With r²SCAN, we obtain for Y3Co4Si4 (I-43m, cubic) a N(EF) of 0.39 per eV per atom.
With r²SCAN, we obtain for PtAgAu (C2/m) a heat of formation of -0.01 eV atom⁻¹.
With r²SCAN, we obtain for Ca2BiInO6 (P21/c, monoclinic) an elastic stiffness constant C11 of 217 GPa, an elastic stiffness constant C12 of 104 GPa, an elastic stiffness constant C13 of 87.3 GPa, an elastic stiffness constant C22 of 262 GPa, an elastic stiffness constant C23 of 91.9 GPa and an elastic stiffness constant C33 of 217 GPa.
Calculations on Cr2S3 (R-3m) with r²SCAN+rVV10 shifted to the HSE06 gap yield a calculated blueshift of the absorption onset from the bandgap of 0.26 eV, an energy at which direct absorption first reaches 10 per micrometre of 2.52 eV, a direct contribution to the absorption coefficient at 589 nm of 0.00 per μm and a theoretical maximum power conversion efficiency of a 0.5 μm thick solar cell from direct absorption of 12.9 %.
With r²SCAN, we obtain for Hf3NiSb7 (Pnma, orthorhombic) a mean Bader atomic volume of hafnium of 15.4 Å^3, a mean Bader atomic volume of nickel of 14.2 Å^3 and a mean Bader atomic volume of antimony of 26.8 Å^3.
Calculations on Co3Ni2Ir2 (C2/m) with r²SCAN yield a mean net atomic charge of Co from Bader analysis of 0.23 e, a mean net atomic charge of Ni from Bader analysis of 0.08 e and a mean net atomic charge of Ir from Bader analysis of -0.42 e.
With r²SCAN, we obtain for La3ONS2 (C2/m, monoclinic) an electron m* (∥ b) of 0.57 m0, a me* (21° from c*) of 1.8 m0 and an effective mass of electrons at an angle of 9° to [10−1] of 3.4 m0.
With r²SCAN shifted to the HSE06 gap, we obtain for BaCdGaF7 (C2/c, monoclinic) an energy at which direct absorption first reaches 1 per micrometre of 7.39 eV, a calculated blueshift of the absorption onset from the bandgap of 0.53 eV, an energy at which direct absorption first reaches 10 per micrometre of 8.06 eV, a direct contribution to the absorption coefficient at 589 nm of 0.00 per μm and a theoretical maximum power conversion efficiency of a 0.5 μm thick solar cell from direct absorption of 0.0 %.
With HSE, we obtain for Ca2TiTaO6 (P21/m) a maximum magnitude of the atomic-sphere moment μ(Ti) of 0.67 Bohr magnetons.
With r²SCAN+U, we obtain for NiCO3 (Pna21, orthorhombic) a me* of 23.00 m0.
Calculations on Fr2LiInSb2 (Ibam) with r²SCAN+rVV10 yield a mean net atomic charge of Fr from Bader analysis of 0.68 e, a mean net atomic charge of Li from Bader analysis of 0.88 e, a mean net atomic charge of In from Bader analysis of 0.42 e and a mean net atomic charge of Sb from Bader analysis of -1.33 e.
Calculations on Y2ScIn (Imm2, orthorhombic) with r²SCAN yield a minimum Sc–In interatomic distance of 3.02 Å and a minimum Y–In interatomic distance of 3.24 Å.
Calculations on Ba2Ag(PO4)2 (C2/m, monoclinic) with r²SCAN yield an elastic stiffness constant C44 of 12.9 GPa, an elastic stiffness constant C55 of 26.1 GPa, an elastic stiffness constant C66 of 23.2 GPa, an elastic stiffness constant C15 of 1.0 GPa, an elastic stiffness constant C25 of 5.8 GPa and an elastic stiffness constant C35 of -9.4 GPa.
With r²SCAN+rVV10, we obtain for BSF (P21/m, monoclinic) an absolute value of eQV_zz/h at the sulfur nucleus of 11.7 MHz, a frequency of the uppermost S NQR line of 6.33 MHz, a Vzz at the F nucleus of 14.9 ×10²¹ V/m² and an electric field gradient asymmetry η at the fluorine nucleus of 0.04.
Calculations on La2PdPt (P21/m, monoclinic) with r²SCAN yield a bare plasma frequency ωpl of 4.51 eV, a Fermi velocity vF (rms) of 5.31 ×10⁵ m/s, a resistivity–mean free path product (ρλ) of 13.6 ×10⁻¹⁶ Ω m², a lowest free-carrier plasma energy of 3.96 eV, a ħω_p (max) of 5.15 eV and a ρλ product along the best axis of 10.4 ×10⁻¹⁶ Ω m².
Calculations on BaAu5Sn2 (Immm, orthorhombic) with r²SCAN yield a N(EF) of 0.36 per eV per atom.